[PBEsol] CsCuClBr (#63): modulus of rigidity (Hill average) = 9.45 GPa, modulus of elasticity (Hill average) = 24.88 GPa, ν_VRH = 0.316, longitudinal wave velocity of the polycrystalline aggregate = 2.807 km/s, aggregate shear-wave velocity VS = 1.456 km/s, θD^el = 157.9 K
[SevenNet-l3i5 (machine-learned potential)] MgPb4Se5 (C2/m): modulus of rigidity (Hill average) = 23.00 GPa, modulus of elasticity (Hill average) = 59.38 GPa, ν_VRH = 0.291, longitudinal wave velocity of the polycrystalline aggregate = 3.256 km/s, aggregate shear-wave velocity VS = 1.769 km/s, θD^el = 193.1 K
[PET-OMAD-S (machine-learned potential)] TaTe4 (#124): modulus of rigidity (Hill average) = 21.73 GPa, modulus of elasticity (Hill average) = 53.73 GPa, second-order elastic constant C11 = 80.49 GPa, second-order elastic constant C12 = 11.07 GPa, second-order elastic constant C13 = 9.67 GPa, second-order elastic constant C33 = 83.97 GPa
[PET-MAD-S 1.6 (machine-learned potential)] Ca2ZnCdSi2 (#12): modulus of rigidity (Hill average) = 39.53 GPa, modulus of elasticity (Hill average) = 95.42 GPa, largest normal-mode wavenumber at the simulation cell's Brillouin-zone center = 315.6 cm^-1, ν_VRH = 0.207, longitudinal wave velocity of the polycrystalline aggregate = 5.254 km/s, aggregate shear-wave velocity VS = 3.194 km/s
[SevenNet-l3i5 (machine-learned potential)] Mg2AsSbO6 (R-3): modulus of rigidity (Hill average) = 59.01 GPa, modulus of elasticity (Hill average) = 152.0 GPa, second-order elastic constant C11 = 252.5 GPa, second-order elastic constant C12 = 93.77 GPa, second-order elastic constant C13 = 65.21 GPa, second-order elastic constant C33 = 159.3 GPa
[MACE-MPA-0 (machine-learned potential)] KCs4CuO2Se (#123): modulus of rigidity (Hill average) = 8.61 GPa, modulus of elasticity (Hill average) = 22.77 GPa, second-order elastic constant C11 = 35.02 GPa, second-order elastic constant C12 = 10.91 GPa, second-order elastic constant C13 = 12.47 GPa, second-order elastic constant C33 = 54.19 GPa
[GFN1-xTB (tight binding)] GaAl3P3Sb (#38): modulus of rigidity (Hill average) = 32.23 GPa, modulus of elasticity (Hill average) = 83.98 GPa, largest normal-mode wavenumber at the simulation cell's Brillouin-zone center = 410.6 cm^-1, ν_VRH = 0.303, empirically estimated Vickers hardness = 4.867 GPa, longitudinal wave velocity of the polycrystalline aggregate = 5.804 km/s
[PBEsol] AuSi2P3 (#44): modulus of rigidity (Hill average) = 46.01 GPa, modulus of elasticity (Hill average) = 120.2 GPa, ν_VRH = 0.306, longitudinal wave velocity of the polycrystalline aggregate = 5.704 km/s, aggregate shear-wave velocity VS = 3.014 km/s, θD^el = 376.5 K
[rigid-ion Morse (force field)] Li2BaSnO4 (#121): modulus of rigidity (Hill average) = 21.14 GPa, modulus of elasticity (Hill average) = 57.57 GPa, second-order elastic constant C11 = 131.7 GPa, second-order elastic constant C12 = 66.52 GPa, second-order elastic constant C13 = 36.05 GPa, second-order elastic constant C33 = 99.50 GPa
[PBEsol] K2CoO2F (#164): modulus of rigidity (Hill average) = 58.87 GPa, modulus of elasticity (Hill average) = 148.1 GPa, second-order elastic constant C11 = 186.0 GPa, second-order elastic constant C12 = 59.05 GPa, second-order elastic constant C13 = 56.02 GPa
[PET-OMAD-S (machine-learned potential)] CdTl4P4S (#160): modulus of rigidity (Hill average) = 27.03 GPa, modulus of elasticity (Hill average) = 69.10 GPa, second-order elastic constant C11 = 96.70 GPa, second-order elastic constant C12 = 33.92 GPa, second-order elastic constant C13 = 26.43 GPa, second-order elastic constant C33 = 100.7 GPa
[PBEsol+D3(BJ)] CsNa2BN2 (I4/mmm): modulus of rigidity (Hill average) = 24.32 GPa, modulus of elasticity (Hill average) = 63.06 GPa, second-order elastic constant C11 = 90.03 GPa, second-order elastic constant C12 = 32.35 GPa, second-order elastic constant C13 = 36.09 GPa
[SevenNet-l3i5 (machine-learned potential)] Na4OCl2 (#139): modulus of rigidity (Hill average) = 15.29 GPa, modulus of elasticity (Hill average) = 38.54 GPa, second-order elastic constant C11 = 53.17 GPa, second-order elastic constant C12 = 10.03 GPa, second-order elastic constant C13 = 15.38 GPa, second-order elastic constant C33 = 53.48 GPa
[PET-OMat-S (machine-learned potential)] InGa4N5 (#160): modulus of rigidity (Hill average) = 91.16 GPa, modulus of elasticity (Hill average) = 227.7 GPa, second-order elastic constant C11 = 291.0 GPa, second-order elastic constant C12 = 85.12 GPa, second-order elastic constant C13 = 68.44 GPa, second-order elastic constant C33 = 337.4 GPa
[PET-OMAD-S (machine-learned potential)] V2CuCS2 (#156): modulus of rigidity (Hill average) = 67.24 GPa, modulus of elasticity (Hill average) = 177.4 GPa, second-order elastic constant C11 = 254.9 GPa, second-order elastic constant C12 = 91.94 GPa, second-order elastic constant C13 = 122.4 GPa, second-order elastic constant C33 = 301.7 GPa
[SevenNet-l3i5 (machine-learned potential)] Nb5Bi (Cmmm) (remark: doubtful: it relaxed to a cell whose proportions differ from the given one's by over 8%): modulus of rigidity (Hill average) = 17.07 GPa, modulus of elasticity (Hill average) = 49.41 GPa, ν_VRH = 0.448, longitudinal wave velocity of the polycrystalline aggregate = 4.319 km/s, aggregate shear-wave velocity VS = 1.329 km/s, θD^el = 168.1 K